Computed values

Within DFT-r2SCAN, Pd2Pt5P2 [P-1] is found to have a states at Fermi level with spin-orbit coupling of 0.50 per eV per atom. In1 Sb1 Zn1 [Pnma] was studied in r2SCAN+rVV10, where its states at Fermi level with spin-orbit coupling equals 0.09 per eV per atom.